According to DFT-r2SCAN, Zr3Se (space group P42/n) has a states at the Fermi level of 0.66 per eV per atom.